First-principles data

Calculations on a free-standing (-111) film of 5 cation layers cut from monoclinic (P21/c) ZrO2 (with 6 H2O taken up on each face per 44 Å² cell) with r²SCAN+rVV10 (remark: not checked against measurements) yield an average bond length of 3-fold coordinated surface O of 2.13 Å, a ⟨q$_{Bader}$⟩ of surface O_3c of -1.32 e, an average bond length of 4-fold coordinated surface O of 2.19 Å, a ⟨q$_{Bader}$⟩ of surface O_4c of -1.36 e, an avg. M–OH bond length (surface OH, bound to 1 cation) of 2.16 Å and an average Bader charge per surface OH with 1 cation neighbor of -0.69 e.